DFT results

With GGA-PBEsol, we obtain for hexagonal YRu3Si2 (P6/mmm) a density of states within about 0.2 eV of the Fermi level of 0.914 states/eV per atom.

Calculations on hexagonal ZrCl3 (P6_3/mcm) (uniaxial ε_[1-100] = +1.5%, ε_⊥ = 0) with PBE+D3(BJ) (remark: doubtful) yield a density of states within about 0.2 eV of the Fermi level of 0.387 states/eV per atom.

With LDA, we obtain for cubic Fe (Fm-3m) (remark: doubtful) a density of states within about 0.2 eV of the Fermi level of 1.603 states/eV per atom and a mean Fermi velocity of 3.804 10⁵ m/s.

Calculations on tetragonal ThBi2 (P4/nmm) (P = 4 GPa) with r²SCAN yield a density of states within about 0.2 eV of the Fermi level of 0.361 states/eV per atom.